DFT results

## LiTl7Ti8W8O40F8(100) slab (Cm)
r2SCAN meta-GGA results
remark: perhaps lowered by a distortion
surface energy γ: 0.69 J m⁻²